Computed values

## Ba3SrPt3 (R-3)
HSE06 results
remark: doubtful: it includes the strain energy of another functional's geometry
ΔH_f: -0.8 eV/atom